| formula | symmetry | functional | vib. free energy (50 K) [meV atom⁻¹] | vib. free energy (100 K) [meV atom⁻¹] | vib. free energy (200 K) [meV atom⁻¹] | vib. free energy (298 K) [meV atom⁻¹] | vib. free energy (600 K) [meV atom⁻¹] | vib. free energy (1000 K) [meV atom⁻¹] |
|---|---|---|---|---|---|---|---|---|
| LiErO2 | P21/c | r2SCAN | 62 | 60 | 51 | 34 | -55 | -230 |
| monoclinic BaP4O11 | No. 14 | r2SCAN | 96 | 94 | 84 | 67 | -13 | -170 |
| rhombohedral SrTc2O8 | No. 148 | r2SCAN | 70 | 67 | 53 | 31 | -71 | -259 |
| trigonal FrLuMo2O8 | No. 164 | r²SCAN+U | 62 | 58 | 41 | 15 | -99 | -304 |
| tetragonal ordered InAs0.5P0.5 | No. 115 | r²SCAN+rVV10 | 32 | 27 | 6 | -25 | -164 | -406 |
| Cs3GdSb2O6 | P-3m1 | r2SCAN | 43 | 38 | 19 | -10 | -139 | -368 |
| SmScO3 | Pnma | r2SCAN | 61 | 59 | 50 | 33 | -57 | -233 |
| orthorhombic Ca3Te2Se | No. 71 | r²SCAN+rVV10 | 24 | 19 | -4 | -38 | -188 | -447 |
| cubic ordered Mg0.25Zn0.75S | No. 215 | r2SCAN | 41 | 38 | 23 | -2 | -118 | -332 |
| trigonal CaPtTeO6 | No. 149 | r2SCAN | 73 | 72 | 64 | 49 | -30 | -190 |
| MgMnF5 | P-1 | r²SCAN+U | 56 | 54 | 44 | 24 | -72 | -257 |
| tetragonal Ti5CuSb2 | No. 140 | r2SCAN | 33 | 30 | 13 | -14 | -141 | -369 |
| triclinic tetratitanium heptaoxide | No. 1 | r²SCAN+U | 70 | 69 | 63 | 50 | -26 | -182 |
| trigonal InAlWO6 | No. 163 | r2SCAN | 76 | 75 | 68 | 54 | -22 | -177 |
| trigonal SbTe | No. 164 | r²SCAN+rVV10 | 15 | 7 | -25 | -70 | -249 | -548 |
| hexagonal SrIn2N2 | No. 194 | r2SCAN | 46 | 44 | 30 | 6 | -105 | -310 |
| rhombohedral YNi2SbO6 | No. 146 | r²SCAN+U | 66 | 65 | 57 | 42 | -42 | -207 |
| SrAuF4 | I4/mcm | r2SCAN | 39 | 35 | 18 | -9 | -133 | -355 |
| monoclinic CuOsCl6 | No. 12 | r²SCAN+rVV10 | 34 | 29 | 10 | -20 | -154 | -390 |
| orthorhombic CsYHgSe3 | No. 63 | r²SCAN+rVV10 | 18 | 10 | -20 | -61 | -234 | -522 |
| tetragonal BaPr2ZnO5 | No. 140 | r2SCAN | 48 | 45 | 31 | 8 | -102 | -306 |
| monoclinic AgZn2GaSe4 | No. 6 | r2SCAN | 25 | 19 | -5 | -41 | -193 | -455 |
| hexagonal Ca5Sb3 | No. 193 | r²SCAN+rVV10 | 24 | 19 | -5 | -40 | -192 | -452 |
| monoclinic LaAs2P3 | No. 11 | r2SCAN | 39 | 35 | 17 | -11 | -137 | -363 |